Computed values

Ta2Ni4Al [R-3m] / r2SCAN, with independent particles / film k at 365 nm: 2.76 / film n at 365 nm: 3.04
Ca7Bi3O2 [No. 65] / r2SCAN+rVV10, with independent particles / film k at 365 nm: 1.76 / film n at 365 nm: 3.01
TiOsIrAl [F-43m] / r2SCAN with the gap of HSE06, with independent particles / film k at 365 nm: 2.83 / film n at 365 nm: 4.78